Simulation summary

GFN1-xTB (tight binding) predicts that Ga3Al4P7 (R3m) (R3m ordering, 29% unlike pairs) has an energy relative to the R3m order with 43% unlike pairs of 9.900 meV/atom.